Fe2Ni6Ge in C2/m was studied in r2SCAN, where its average atomic basin volume of iron from Bader analysis equals 10.2 Å³, its average atomic basin volume of nickel from Bader analysis equals 11.1 Å³ and its average atomic basin volume of germanium from Bader analysis equals 13.2 Å³.
Within r2SCAN, ZrGaSb in Fdd2 is found to have an average atomic basin volume of zirconium from Bader analysis of 16.0 Å³, an average atomic basin volume of gallium from Bader analysis of 19.4 Å³ and an average atomic basin volume of antimony from Bader analysis of 26.3 Å³.
Ti2Cu2Zn in I4/mmm was studied in r2SCAN, where its average atomic basin volume of titanium from Bader analysis equals 12.7 Å³, its average atomic basin volume of copper from Bader analysis equals 15.4 Å³ and its average atomic basin volume of zinc from Bader analysis equals 13.0 Å³.
Cs2RbRuO4 in C2 was studied in r2SCAN, where its average atomic basin volume of cesium from Bader analysis equals 35.1 Å³, its average atomic basin volume of rubidium from Bader analysis equals 26.1 Å³, its average atomic basin volume of ruthenium from Bader analysis equals 14.9 Å³ and its average atomic basin volume of oxygen from Bader analysis equals 18.2 Å³.
Li4PbFeO6 in C2 was studied in r2SCAN+U, where its average atomic basin volume of lithium from Bader analysis equals 3.1 Å³, its average atomic basin volume of lead from Bader analysis equals 13.3 Å³, its average atomic basin volume of iron from Bader analysis equals 6.9 Å³ and its average atomic basin volume of oxygen from Bader analysis equals 14.1 Å³.
Within r2SCAN+U, NH4MnF3 in Pnma is found to have an average atomic basin volume of nitrogen from Bader analysis of 13.7 Å³, an average atomic basin volume of hydrogen from Bader analysis of 2.3 Å³, an average atomic basin volume of manganese from Bader analysis of 9.8 Å³ and an average atomic basin volume of fluorine from Bader analysis of 14.3 Å³.
Within r2SCAN+rVV10, Tl3La2AcS6 in C2/m is found to have an average atomic basin volume of thallium from Bader analysis of 31.8 Å³, an average atomic basin volume of lanthanum from Bader analysis of 21.4 Å³, an average atomic basin volume of actinium from Bader analysis of 24.8 Å³ and an average atomic basin volume of sulfur from Bader analysis of 31.8 Å³.
Within r2SCAN+rVV10, Na2La2PaSe6 in C2/m is found to have an average atomic basin volume of sodium from Bader analysis of 9.8 Å³, an average atomic basin volume of lanthanum from Bader analysis of 22.1 Å³, an average atomic basin volume of protactinium from Bader analysis of 21.5 Å³ and an average atomic basin volume of selenium from Bader analysis of 40.0 Å³.
NiHCl4 in P-1 was studied in r2SCAN+U+rVV10, where its average atomic basin volume of nickel from Bader analysis equals 10.3 Å³, its average atomic basin volume of hydrogen from Bader analysis equals 3.9 Å³ and its average atomic basin volume of chlorine from Bader analysis equals 28.2 Å³.
Within r2SCAN, Nb2NiB2 in Cmmm is found to have an average atomic basin volume of niobium from Bader analysis of 12.5 Å³, an average atomic basin volume of nickel from Bader analysis of 13.6 Å³ and an average atomic basin volume of boron from Bader analysis of 8.9 Å³.
Within r2SCAN+rVV10, Rb2NbTe2S in P-1 is found to have an average atomic basin volume of rubidium from Bader analysis of 30.5 Å³, an average atomic basin volume of niobium from Bader analysis of 17.3 Å³, an average atomic basin volume of tellurium from Bader analysis of 58.6 Å³ and an average atomic basin volume of sulfur from Bader analysis of 35.7 Å³.
CoV3S8 in P6_3mc was studied in r2SCAN, where its average atomic basin volume of cobalt from Bader analysis equals 9.0 Å³, its average atomic basin volume of vanadium from Bader analysis equals 8.7 Å³ and its average atomic basin volume of sulfur from Bader analysis equals 21.6 Å³.
LaRh6Ga12 in R-3m was studied in r2SCAN, where its average atomic basin volume of lanthanum from Bader analysis equals 24.8 Å³, its average atomic basin volume of rhodium from Bader analysis equals 19.2 Å³ and its average atomic basin volume of gallium from Bader analysis equals 14.7 Å³.
Within r2SCAN+rVV10, RbAlTe2 in I4/mcm is found to have an average atomic basin volume of rubidium from Bader analysis of 26.7 Å³, an average atomic basin volume of aluminum from Bader analysis of 8.6 Å³ and an average atomic basin volume of tellurium from Bader analysis of 49.8 Å³.
eta-Ti3N2 in R-3m was studied in r2SCAN, where its average atomic basin volume of titanium from Bader analysis equals 11.1 Å³ and its average atomic basin volume of nitrogen from Bader analysis equals 11.3 Å³.
Within r2SCAN, Tl2HgCdF6 in C2/m is found to have an average atomic basin volume of thallium from Bader analysis of 27.9 Å³, an average atomic basin volume of mercury from Bader analysis of 17.6 Å³, an average atomic basin volume of cadmium from Bader analysis of 13.9 Å³ and an average atomic basin volume of fluorine from Bader analysis of 14.5 Å³.